Computed values

Within r2SCAN+D3(BJ), the (101) surface of Ti3IrRh2 (P4/mmm) (8.4 Å film) is found to have a surface energy γ of 2.82 J/m².
Within PBEsol+U, a neutral K vacancy in CsKNiC4N4 (C2/c, #15) (44-atom cell) is found to have a net spin magnetic moment per cell of 1 μ_B and a maximum site-projected spin moment of 0.508 μ_B.
A substitutional W impurity at the Bi site in trirutile-type MgBi2O6 (1 in 8) was studied in r2SCAN, where its ΔE_sub equals -5.62 eV.
A neutral O interstitial in SrZnSbF (P4/nmm) (32-atom cell, from the pure elements) was studied in LDA (remark: doubtful: it includes the strain energy of another functional's geometry), where its ΔEf equals -2.73 eV.
BaSrPdAl (R3m, #160) was studied in r2SCAN, where its calculated band gap equals 0.00 eV.
Neutral W on the Nb site in Nb2WMoSe8 (P-6m2, #187) (36-atom cell) was studied in r2SCAN+D3(BJ), where its mean outward relaxation of the nearest neighbours around the defect equals -0.043 Å and its displacement d_max of the most displaced host atom equals 0.044 Å.
Ba4Se3Te (Pmmm, #47) was studied in LDA, where its bulk modulus K equals 43 GPa.
S substituting for C (site 1 of 3) in 6H-SiC (P63mc) (1 in 24) was studied in PBE0 (remark: doubtful: the cell, or its vacuum, may be too small for this result), where its calculated largest gap near EF equals 1.473 eV. As measured, undoped SiC (6H, P63mc) has a band gap of 3.0 eV (300 K).
Au5In2Sb2 (P-3m1, #164) was studied in PBEsol, where its wavenumber of the lowest-lying optical phonon at the Brillouin zone centre (negative if imaginary) equals 38.12 1/cm.
Si substituting for Sb (next to 4 Se and 2 Te) in Bi4Sb2Se4Te5 (P1) (1 in 4) was studied in rVV10, where its calculated energy gap between occupied and unoccupied states equals 0.000 eV.
A substitutional Fe impurity at the Co site in Ru3CoAl4 (P4/mmm, #123) (1 in 4) was studied in HSE06, where its ΔE_sub equals 1.42 eV.
Neutral Ir on the Ga site in Sr2Ir2GaSi (P4mm, #99) (24-atom cell) was studied in r2SCAN, where its D(E) averaged from about 0.4 eV below to about 0.4 eV above EF equals 0.395 states/eV per atom.
Within WC, a substitutional P impurity at the Te site (site 2 of 3) in Sc5Te8 (C2/m, #12) (1 in 16) is found to have a D(E) averaged from about 0.4 eV below to about 0.4 eV above EF of 0.382 states/eV per atom.
A slab model of the (010) surface of Tl2Se5 (about 12 Å thick) was studied in SOGGA, where its ionization potential (IP) equals 4.58 eV.
Within r2SCAN+D4, a (100) slab of Cd2HgS2Te (I-4m2, #119) (10.8 Å film) is found to have an EA of 4.44 eV.
LuScFe4C4 (F222) was studied in SOGGA11, where its D(E) averaged from about 0.4 eV below to about 0.4 eV above EF equals 0.637 states/eV per atom.
Within HSE06, a (001) slab of Rh3Ni2CuAl6 (C2/m, #12) (12.4 Å film) is found to have a calculated band gap of 0.00 eV.
A substitutional Pt impurity at the Mg site in beta-Mg2Si (1 in 16) was studied in PBEsol (remark: doubtful), where its ΔE_sub equals -0.07 eV.
A substitutional Pb impurity at the Ag site in CaAgSeCl (R-3m, #166) (1 in 8) was studied in r2SCAN+D3(BJ), where its net spin magnetic moment per cell equals 0.960 μ_B and its maximum site-projected spin moment equals 0.110 μ_B.
Within LDA, an ultrathin sheet of Sc2Sb2Se3Te3 (Cm, #8) (3 layers) (remark: doubtful) is found to have a work function Φ of 4.25 eV.
Within PET-OMat-S (machine-learned potential), MnFeAl (I4mm) is found to have a single-crystal elastic constant C44 of 162.6 GPa, an isotropic Poisson ratio (VRH) of 0.225, a polycrystalline P-wave velocity of 6.620 km/s, a vt (polycrystal) of 3.943 km/s and a Debye temperature derived from elastic moduli of 574.0 K.
The neutral O interstitial in K2SrThSe4 (P2/m, #10) (32-atom cell) was studied in HSE06, where its displacement d_max of the most displaced host atom equals 0.484 Å.
Within PBEsol, Au3Ag4 (Immm, #71) is found to have a ΔHf of -0.05 eV atom⁻¹.
Within HSE06, an ultrathin sheet of SnHfSe3 (P21/m, #11) (1 layer) is found to have an ionization potential (IP) of 5.26 eV.